Task: estimate the GGA-PBEsol result for the Hg₂P₃Cl(001) surface in C2/c (7.5 Å slab) (remark: doubtful: the gap is so narrow that the bands may be crossed or inverted).
Answer: calculated minimum direct band gap 0.138 eV

In experiments on ZrO2 (phase not stated), the electron affinity is 2.5 eV.
Task: estimate the DFT-LDA result for the t-zirconium(IV) oxide(100) surface (9.1 Å slab).
Answer: CBM depth below vacuum 2.86 eV

Task: estimate the GGA-PBEsol result for the Ni₂RuSi₆(001) surface in Immm (11.6 Å slab).
Answer: density of states within about 0.2 eV of the Fermi energy 0.397 states/eV per atom

Task: estimate the GGA-PBEsol result for Al₂CuPt in P4/mmm.
Answer: compression modulus 168 GPa

Q: What does GGA-PBEsol give for the neutral nitrogen self-interstitial (Nᵢ) in 2H-aluminium nitride (36-atom simulation cell, -0.5% equibiaxial strain parallel to (0001))?
A: The largest atomic shift in the host crystal is 0.713 Å.

When SrCo2P2 (I4/mmm) is measured, a = 3.794, c = 11.61 Å (ThCr2Si2 type).
Q: What does GGA-PBEsol give for ThCr2Si2-type SrCo2P2 in I4/mmm?
A: The cell parameter a is 3.739 Å, the lattice parameter c is 11.44 Å, the crystallographic density D_x is 5.552 g/cm^3, the ⟨d_NN⟩ is 2.386 Å and the shortest interatomic distance is 2.196 Å.

Task: estimate the GGA-PBE result for the (100) surface of D022 TiAl3 in I4/mmm (9.5 Å film).
Answer: density of states within about 0.2 eV of the Fermi energy 0.703 states/eV per atom

Q: What does r²SCAN give for the TaTiC(11-20) surface in P3m1 (7.6 Å slab)?
A: The surface energy per unit area is 3.18 J m-2.

Task: estimate the GGA-PBE result for the LaNaOSe(11-20) surface in R3m (8.0 Å slab).
Answer: ⟨d_NN⟩ 2.375 Å, slab thickness d between the centres of the outermost atoms 7.063 Å and shortest interatomic distance 2.174 Å

Q: What does PET-MAD-S 1.6+D3(BJ) (machine-learned potential) give for AlInN₂ in P3m1?
A: The ΔE_f is -0.81 eV/atom.

Task: estimate the PET-OMat-S (machine-learned potential) result for selenium-site antimony (Sb_Se) (site 1 of 3) in Pt₂SnSe₆ in P-3m1 (1/24 substitution) (remark: doubtful: it includes the strain energy of another functional's geometry).
Answer: substitutional energy 0.39 eV

Task: estimate the GGA-PBEsol result for the PbHCl(11-20) surface in P6₃/mmc (7.8 Å slab).
Answer: CBM depth below vacuum 3.53 eV